Compound & Space group & System & Method & Remark & Result \\
\hline
ScAl$_{2}$Si(100) surface & I$\bar{4}$m2, tetragonal & d$_{slab}$ = 7.7 Å & HISS & - & density of states within about 0.2 eV of the Fermi energy 0.380 states/eV per atom \\
Bi6S11I & P1 & middle pair & MS-PBEl & doubtful: it includes the strain energy of another functional's geometry & defect pairing energy (negative when pairing is favourable) -1.121 eV \\
Au$_{5}$Ag$_{4}$(100) surface & I4/mmm, tetragonal & d$_{slab}$ = 4.3 Å & EAM (force field) & - & surface energy σ 1.17 J m-2 \\
CrRu$_{2}$(10$\bar{1}$0) surface & P6$_{3}$/mmc, hexagonal & d$_{slab}$ = 14.2 Å & DFT (r2SCAN) & doubtful: the run may have ended in a false, metastable or unconverged electronic or spin state & workfunction 4.31 eV \\
Bi$_{3}$SbS$_{2}$Te$_{4}$ & Pm, monoclinic & - & HSE06+D3 & - & calculated band gap E$_{g}$ 0.66 eV \\
CsMg4Bi3 & P4/mmm & neutral O interstitial, 32-atom cell & DFT (r2SCAN) & - & calculated widest band gap in the vicinity of the Fermi level 0.450 eV; calculated HOMO-LUMO gap 0.450 eV \\
InAuNiSn(010) surface & C2/m, monoclinic & d$_{slab}$ = 10.3 Å & DFT (r2SCAN) & - & density of states within about 0.2 eV of the Fermi energy 0.481 states/eV per atom \\
Pt$_{4}$NiCu$_{11}$ & Fmmm, orthorhombic & neutral Cu vacancy (V$_\text{Cu}$) (site 3 of 5), 32-atom simulation cell & DFT (PBEsol) & - & density of states within about 0.4 eV of the Fermi energy 0.692 states/eV per atom \\
A15 Nb$_{3}$Te & - & Mg at the Nb position (Mg$_\text{Nb}$), 1/24 substitution & DFT (r2SCAN) & - & energy of substitution 1.56 eV \\
Hf$_{6}$Sn$_{2}$Ge & P$\bar{6}$2m, hexagonal & - & TM & - & cell volume per atom 20.7 Å3/atom \\
AgIn$_{3}$(11$\bar{2}$0) surface & P$\bar{6}$m2, hexagonal & d$_{slab}$ = 4.8 Å & r²SCAN+D3(BJ) & - & density of states within about 0.2 eV of the Fermi energy 0.443 states/eV per atom \\
Hf3ZrSi8 & Cm & - & WC & doubtful: it includes the strain energy of another functional's geometry & ΔE$_{f}$ -0.66 eV atom⁻¹ \\